DFT results

1. amorphous InGaZnO4, O atom (bonded to 1 In, 1 Ga and 1 Zn at 1.79 to 2.07 Å), defect-free, quenched sample 1: r2SCAN with semicore states (remark: such values missed their lab check; a learned potential made the glass) ¹⁷O NMR quadrupolar coupling parameter C_Q 5.27 MHz